First-principles data

| Crystal | Space group | System | Method | Remark | Result |
|---|---|---|---|---|---|
| cubic ruthenium monosilicide | Pm-3m, cubic | Ge_{Si} | r2SCAN | - | Bader charge of Ge 0.44 e; magnetic moment of Ge 0 μB; relaxation volume 2.6 Å³; shortest Ge-Ru distance 2.55 Å; shortest Ge-Si distance 2.93 Å |
| pristine p(2×2)-reconstructed Ge(100) with buckled dimers | - | surface Ge atom (bonded to 3 Ge, and to S of the adsorbate; 0.7 Å below the adsorbate-free surface's top heavy atom) beside intact adsorbed MeSH, coverage 0.78 × 10¹⁴ cm⁻² | r2SCAN on r2SCAN+rVV10 geometries | - | Bader charge of Ge (ground state) 0.14 e; Bader charge of Ge (with the core hole, counting its charge) -0.08 e |
| Co(0001) (clean surface) | - | Ge atom (bonded to 4 Co of the surface) of reacted GeCl4 (split into Ge (on Co) and 4 × Cl (on Co)), coverage 1.19 × 10¹⁴ cm⁻² | r2SCAN on r2SCAN+rVV10 geometries | other products may be lower | Bader charge of Ge (ground state) 0.25 e; Bader charge of Ge (with the core hole, counting its charge) -0.06 e; local spin moment of Ge (ground state) -0.23 μB; local spin moment of Ge (with the core hole) -0.08 μB; adsorbate's gain of Bader electrons with the core hole (which overstates the charge transfer) 1.29 |
| cubic zirconium monocarbide | Fm-3m, cubic | Ge diffusion via vacancies, on the Zr sublattice, in a pair with one Zr vacancy | r2SCAN | - | Bader charge of Ge (in the lowest state) 0.66 e; magnetic moment of Ge (in the lowest state) 0 μB; relaxation volume (in the lowest state) -4.3 Å³; shortest Ge-C distance (in the lowest state) 2.12 Å |